At the r2SCAN level, a neutral vacant Mo site in Mo2NbTi in Fm-3m (relative to the pure elements, supercell of 32 atoms) shows a formation energy of 2.49 eV.

According to PBEsol, the neutral Li interstitial in InKO2 in R-3m (relative to the pure elements, supercell of 28 atoms) has a formation energy of 1.08 eV.

According to MACE-MPA-0 (machine-learned potential), a neutral vacant As site in AgGeAsO5 in C2/c (relative to the pure elements, supercell of 32 atoms) has a formation energy of 7.00 eV.

At the PBEsol level, a neutral O vacancy (2-fold site) in KLiSO4 in P63 (42-atom cell, from the pure elements) shows a formation energy of 3.17 eV.

According to PET-OMat-S+D3(BJ) (machine-learned potential), a neutral vacant Cu site in Cu3K3As2 in R-3m (relative to the pure elements, supercell of 32 atoms) has a formation energy of 0.53 eV.

At the r2SCAN level, neutral Mg on the Ir site in Ir4Mg8Sr in I4/mmm (relative to the pure elements, supercell of 52 atoms) (remark: doubtful) shows a formation energy of 0.71 eV.

According to PET-OMAD-S (machine-learned potential), a neutral vacant Ge site in Ti2GeN in R-3m (relative to the pure elements, supercell of 28 atoms) has a formation energy of 1.89 eV.

According to HSE06, a neutral N vacancy (site 4 of 4) in ScIn6GaN8 in C2/m (32-atom cell, from the pure elements) (remark: doubtful: it includes the strain energy of another functional's geometry) has a formation energy of 1.94 eV.